[r2SCAN+rVV10] W(110) (clean surface), tetrakis(dimethylamido)hafnium adsorbed on a full inhibitor layer of butyltrihydroxysilane (bound by Si(nBu)(OH)3 → SiC4H11O3* + ½ H2; 5.4 per nm²), 1.48 nm² surface unit cell: closest-contact distance r_min from adsorbate H to inhibitor H = 2.19 Å, height of the precursor's Hf relative to the undisturbed layer's topmost non-H atom = 3.0 Å, Bader charge of the adsorbate = 0.01 e